First-principles data

Q: What does DFT-r2SCAN give for hexagonal ordered Hf0.5Ti0.5N (space group P6_3/mmc)?
A: The shear modulus is 186 GPa and the Young's modulus is 457 GPa.

Task: estimate the optB86b-vdW result for monoclinic tantalum triselenide (space group P2_1/m).
Answer: formation energy -0.64 eV per atom

Q: What does r2SCAN with the gap of HSE06, with independent particles give for orthorhombic CsSrInS3 (space group Cmcm)?
A: The film's extinction coefficient k at 193 nm is 1.31 and the film's refractive index n at 193 nm is 2.30.

Q: What does r2SCAN+U give for BiMnCrO5 (space group Pbam)?
A: The formation energy is -1.86 eV per atom.